DFT results

crystal & space group & theory & energy by which the lowest direct gap exceeds the band gap with the DD-r2SCANH functional [eV] \\
\hline
IrLiS$_{2}$ & Fd$\bar{3}$m, cubic & DD-r2SCANH with spin-orbit coupling & 0.00 \\